First-principles data

[PBEsol on HSE06 geometries] quartz (SiO2) in P3221, (H_i + F_O) complex, charge state -1, total spin 1/2, approximate point group C1 (remark: this charge is never the stable one): total net spin on fluorine atoms = 0.04 electrons, total net spin on hydrogen atoms = 0.24 electrons, total net spin on oxygen atoms = 0.22 electrons, total net spin on silicon atoms = 0.50 electrons
[TASK] O-vacancy defect near the interface of an amorphous Al2O3 film on amorphous SiO2, d = 3.7 Å from interface 1 into a-Al2O3, local coordination 3 × Al (remark: one site in one model; shallow levels aren't counted; includes a wider rearrangement of the stack; a lower structure may be missing): stable charge state at the a-Al2O3 VBM = 2 e, equilibrium defect charge in the n-type limit, E_F = E_C of amorphous Al2O3 = 0.00 e
[r2SCAN+rVV10//rev-vdW-DF2] solid Pt(C8H5F3NO)2 (C8H5F3NO has SMILES [O-]C(=Cc1ccccn1)C(F)(F)F), molecular crystal, space group P-1, 2 formula units per primitive cell (remark: the same calculation in rev-vdW-DF2 missed its lab check on differences between like compounds): vibrationless sublimation energy Δ_subE at 0 K = 162.9 kJ/mol, estimated sublimation enthalpy ΔH_sub at 298 K (static ΔE_sub − 2RT) = 158.0 kJ/mol
[HSE] Cl on O's site in amorphous In-Ga-Zn oxide (In:Ga:Zn = 4:1:1), at an O site originally bonded to Ga at 2.07 Å, In at 2.18 Å, In at 2.19 Å, In at 2.20 Å, Fermi level at the conduction band minimum, against ½Cl2 and ½O2 (remark: a learned potential made the glass; not checked against measurements; one site in one model): energy of formation for charge state +1 = 2.26 eV
[r²SCAN] 54° asymmetric boundary joining the (-10 -3 -1) and (9 4 -3) faces of two theta-CuAl2 grains: V_exc per unit area = 0.04 Å, nearest-neighbour Al–Al spacing (minimum) = 2.59 Å, shortest Al-Cu contact = 2.36 Å, nearest-neighbour Cu–Cu spacing (minimum) = 2.38 Å
[r²SCAN] indium zinc oxide (amorphous, 5 In per 1 Zn), Zn atom (bonded to 4 O; 3.54 Å from the defect) at interstitial H (charge +1; as a hydroxyl; nearest metals Zn at 2.6 Å, In at 2.7 Å, Zn at 2.8 Å, In at 2.9 Å and In at 3.2 Å) (remark: not checked against measurements; a learned potential made the glass; without the cell's charged background, about 0.2 eV higher per unit of positive charge; with the core hole its sign may differ): initial-state Zn 1s core-level shift (CLS) from the mean Zn binding energy in the defect-free film = -0.06 eV, initial-state ΔBE(Zn 1s) vs. the same atom without the defect = 0.02 eV
[r²SCAN] the Σ21 (4-21)[11-2] symmetric tilt grain boundary in bcc Mo (remark: this method missed its lab check): grain-boundary energy γ_GB = 2.183 J/m2, V_exc per unit area = 0.27 Å
[r2SCAN+rVV10] a-HfO2 (6.7 OH/nm²), reaction O-H* + Hf(NEtMe)4 → O-Hf(NEtMe)3* + HNEtMe (Hf(NEtMe)4 = tetrakis(ethylmethylamido)hafnium) at a full inhibitor layer of butanethiol (bound by BuSH + OH* → C4H9S* + H2O; 3.3 per nm²), surface cell area 1.19 nm² (remark: not checked against measurements; a surface atom is drawn up, over an unknown barrier; one patch of a glass that a learned potential made; the separated products may be too high): overall energy change of reaction from isolated reactants to isolated products = -0.33 eV
[PBEsol ΔSCF on r2SCAN+rVV10 geometries] amorphous Al2O3 surface at a coverage of 7.2 F atoms per nm², S atom (bonded to H and C, and to Al of the surface) of intact adsorbed EtSH, surface coverage 0.90 nm⁻² (remark: its lab check passed, but had no case like this; one small patch, and a learned potential made the glass; the surface is metastable, as it has a lower form; a bond of the surface opens): binding energy E_b of the sulfur 2p3/2 level with respect to the vacuum level of the surface without adsorbates (calibrated to one measured line) = 170.48 eV
[DD-PBE0 on HSE06 geometries] zinc-blende GaAs in F-43m, vacancy of Ga, charge -2, spin 1/2, about C3v symmetry, nucleus: As with 4 Ga at 2.45 to 2.48 Å, 4.03 Å from the atom with the most spin, mean of 3 alike (remark: sensitive to the k-mesh): arsenic-75 quadrupolar coupling constant C_Q = 7.97 MHz, N↑ − N↓ in the atom's Voronoi cell = 0.043 electrons
[r2SCAN+rVV10] tetragonal (P42/nmc) phase of HfO2 doped with Be on 3.12% of cation sites, with 1.56% of the O sites vacant for charge compensation, in-plane lattice fixed to the polar phase's (111) plane at +2% biaxial strain, most stable orientation of this phase, one Hf31BeO63 special quasirandom structure (remark: not checked against measurements; the tetragonal cell is distorted, and is tetragonal only on average): ε_∞ (mean) = 4.64
[r²SCAN] amorphous phase of In-Ga-Zn-O with 2:1:1 cation stoichiometry, O atom (bonded to 1 In, 1 Ga and 1 Zn; 2.93 Å from the defect) at interstitial H (charge -1; as H on metal; nearest metals In at 1.9 Å, In at 1.9 Å, In at 2.9 Å, Zn at 3.3 Å and Ga at 3.4 Å) (remark: not checked against measurements; a learned potential made the glass; usually not the lowest form at this charge; without the cell's charged background, about 0.2 eV higher per unit of positive charge; with the core hole its sign may differ): initial-state O 1s core-level shift (CLS) from the mean O binding energy in the defect-free film = -0.22 eV, initial-state ΔBE(O 1s) vs. the same atom without the defect = -0.16 eV
[r2SCAN+rVV10] wurtzite BeO doped with 33.3% Zn on the cation sites, fully relaxed, single Be32Zn16O48 SQS: mass density ρ = 4.396 g/cm^3, ω_eff,⊥ of the polar phonons (⊥ c) = 567 cm^-1, effective polar-mode frequency along the c-axis = 543 cm^-1
[PBEsol on r2SCAN geometries] extra Ru atom in borosilicate glass with four B to 15 Si, ensemble mean over amorphous models, lowest-energy site in each (remark: not checked against measurements; the glass is a bond-switching model; this method may prefer other sites; inside a band): (3+/2+) level relative to the valence band maximum = -0.45 eV
[optB88-vdW//rev-vdW-DF2] decomposition of adsorbed CHC to adsorbed CH and adsorbed atomic carbon on N/Ti-terminated TiN(100) (remark: not checked against measurements): reaction energy for separately adsorbed reactants and products = 1.69 eV
[RPBE//rev-vdW-DF2] elementary step SiI2N(C(CH3)(NCH3))(CH3)* → SiI2* + Me-amd* over Si-terminated RhSi(011) (structure type MnP, b < a < c setting), Me-amd: N,N'-dimethylacetamidinate: activation energy from the adsorbed reactant = 0.53 eV
[optB88-vdW//r2SCAN+rVV10] amorphous TiO2 with 4.1 OH per nm², carrying the product of O-H* + MoF6 → O-MoF5* + HF (with that O pulled off the surface in the product's settled form), reaction MoOF5* + H2 → MoHF5(OH)*, 1.46 nm² cell (remark: not checked against measurements; one patch of a glass that a learned potential made; the precursor's own reaction is doubtful; the reference surface relaxed to a lower form): activation barrier from the adsorbed state = 2.28 eV, ΔE‡ relative to the separated reactants = 2.25 eV, energy of the adsorbed products relative to the separated reactants, with surface annealing = 1.06 eV
[CCSD(T)//ωB97X-D3(BJ)] gas-phase dissociative electron attachment e⁻ + Ru(chd) → Ru⁻ + chd, chd: 1,3-cyclohexadiene (remark: not checked against measurements; some of this molecule's thresholds have a large triples correction; an atom's spin-orbit lowering may be too small): thermodynamic energy threshold E_thr at 0 K = 1.49 eV
[DD-RSH-CAM] ordered Hf0.5Zr0.5O2 in P21, Si_i center, alloy with ordered site occupancies: nearest-neighbour distance d_NN of Si (neighbour: O), charge +4 = 1.75 Å, nearest-neighbour distance d_NN of Si (neighbour: O), charge +2 = 1.70 Å, nearest-neighbour distance d_NN of Si (neighbour: O), charge +1 = 1.66 Å, nearest-neighbour distance d_NN of Si (neighbour: O), charge 0 = 1.68 Å, nearest-neighbour distance d_NN of Si (neighbour: O), charge -2 = 1.74 Å, nearest-neighbour distance d_NN of Si (neighbour: Zr), charge -4 = 2.41 Å
[r²SCAN] beta-Si3N4, Ge_N center, N site with 3 Si ligands, mean bond length 1.73 Å, net spin moment 1 μB when the charge is +2 and 0 μB when it is +1 (remark: one charge is never the lowest (negative U); one charge would lose its carrier to a band; this method missed its lab check): (2+/+) level relative to the valence band maximum = -0.20 eV, (2+/+) level's depth below the conduction band minimum = 5.19 eV
[LAK ΔSCF on r2SCAN geometries] amorphous phase of In-Ga-Zn-O with 2:1:3 cation stoichiometry, In atom (with a share of the trapped electrons; neighbours O at 2.09, 2.16, 2.29 and 2.58 Å; nearest metal In at 2.76 Å; 2.74 Å from the defect) at an O vacancy holding one H (charge -1; as H on metal; the missing O was bonded to 1 In and 2 Zn; nearest metals Zn at 1.9 Å, Zn at 2.2 Å, In at 2.4 Å, In at 2.8 Å and Zn at 3.1 Å) (remark: not checked against measurements; a learned potential made the glass; it may ionize in a larger cell; metals trap two of the electrons, and in HSE06 such forms are almost never as stable as charge +1; without the cell's charged background, about 0.2 eV higher per unit of positive charge): ΔBE(In 3d) relative to the In mean in the defect-free film = -0.29 eV
[RPBE//rev-vdW-DF2] surface reaction Ru(cyclo[C(CH2CH2)CHCHCHCHCH])(CH2CHCHCH2)_ads → Ru(CH2CHCHCH2)_ads + cyclo[C(CH2CH2)CHCHCHCHCH]_ads on Ru(10-15) (remark: this method puts whole depositions too far uphill; a bond is so stretched that an adsorbate may be little more than its pieces): reaction energy for separately adsorbed reactants and products = -0.81 eV
[r²SCAN] diamond cubic Si in Fd-3m, (C_i + Bi_Si) complex, charge +1, Cs symmetry, local vibrational mode: the highest of 3: fraction of the mode's kinetic energy localized on the defect's C atom = 0.81, mode KE fraction on one Si (1.76 Å from defect C) = 0.11, mode KE fraction on one Si (1.81 Å from defect C) = 0.07, angle between ⟨110⟩ and the displacement of the defect C atom = 2 deg
[r2SCAN+rVV10] ZrO2:Ce (12.5 cat%) in the monoclinic P21/c phase, in-plane lattice fixed to the polar phase's (001) plane at 0% biaxial strain, most stable orientation of this phase, one Zr28Ce4O64 special quasirandom structure: mass density ρ = 6.016 g/cm^3, effective polar phonon frequency = 334 cm^-1
[r2SCAN+rVV10] native-oxide model for ruthenium consisting of a disordered RuO2 layer on Ru(0001) with 3.8 OH per square nanometre, MoOF4 adsorbed, surface cell area 1.57 nm² (remark: not checked against measurements; a structure isn't fully relaxed; one patch of a glass that a learned potential made; the reference surface relaxed to a lower form): molecular E_ads, negative for exothermic adsorption = -2.18 eV
[ωB97X-D3(BJ)] gaseous Ni(CO)3(NCMe)⁻, doublet, in loosely held pieces, anion of: (acetonitrile)tricarbonylnickel: zero-point energy E_ZP = 1.883 eV
[PBEsol on HSE06 geometries] cubic Y2O3 in Ia-3, vacancy of Y, charge -2, spin 1/2, on the Y site with 6 O at a mean 2.28 Å, about C1 symmetry (remark: this charge is never the stable one): total net spin on oxygen atoms = 1.02 electrons, total net spin on yttrium atoms = -0.02 electrons
[rev-vdW-DF2] Ti(CH3NCH2) adsorbed on Al-terminated γ-TiAl(110): net charge of the adsorbed species by Bader analysis = -0.59 e, change in work function due to adsorption of one adsorbate per 1.37 nm² = -0.48 eV, highest harmonic wavenumber of the adsorbate = 2989 cm^-1
[PBEsol on HSE06 geometries] 4H-SiC in P63mc, vacancy of C next to a vacancy of C, 4H polytype, charge +1, spin 1/2, on the hexagonal site of C and the quasi-cubic site of C, about Cs symmetry, nucleus: C with 4 Si at 1.87 to 1.90 Å, 1.88 Å from the atom with the most spin, mean of 2 alike: isotropic ¹³C hyperfine coupling constant = 4.94 MHz, b(¹³C) (where A∥ = a + 2b) = 1.82 MHz, N↑ − N↓ in the atom's Voronoi cell = 0.018 electrons
[rev-vdW-DF2] TiB in Pnma: shortest B-B interatomic distance = 1.809 Å, nearest B–Ti separation = 2.346 Å, shortest Ti-Ti interatomic distance = 2.864 Å
[r2SCAN+rVV10] isolated Zn adatom on one pseudomorphic Zn layer grown on Cu(111) (remark: this method missed its lab check on metal adatoms; the added element's arrangement is assumed): adatom binding energy relative to the free atom (negative = bound) = -0.599 eV
[PBE0-D3(BJ)] gas-phase reaction [InCl2(OEt)]2 → 2 InCl2(OEt) (remark: not checked against measurements): dissociation enthalpy ΔH at 298 K = 231.8 kJ/mol, ΔS_rxn at 298 K and 1 bar = 210 J/(mol K)